Calculated properties

When TbCo2B2 in I4/mmm, no. 139 is calculated with derived from VASP (r2SCAN) and from harmonic phonons (PBEsol), the harmonic heat capacity per volume at 298 K by PBEsol is 2.73 MJ/(m³·K).
When CaPrCo2O6 in R32, no. 155 is calculated with derived from VASP (r2SCAN) and from harmonic phonons (PBEsol), the harmonic heat capacity per volume at 298 K by PBEsol is 3.14 MJ/(m³·K).
We ran derived from our DFT code (r2SCAN) and from harmonic phonons (PBEsol) on FeNi2P2 in P-4m2, no. 115 and found that its harmonic heat capacity per volume at 298 K by PBEsol is 3.04 MJ/(m³·K).
We ran derived from VASP (r2SCAN) and from harmonic phonons (PBEsol) on Tm2CuNiO6 in R3, no. 146 and found that its harmonic heat capacity per volume at 298 K by PBEsol is 3.14 MJ/(m³·K).